crystal  system  functional  unit-cell edge length a [Å]  mean NN distance [Å]  vertical distance between the top and bottom atoms [Å]
CsI  (001) thin film, ≈12-Å-thick layer  DFT-r2SCAN  5.514  3.868  7.762